Computed values

Within ωB97X-D3(BJ), gaseous SI2⁺ (doublet, cation of: sulfur diiodide) is found to have a S–I interatomic distance (central atom to ligand) of 2.289 Å and an I–S–I interatomic angle of 108 degrees.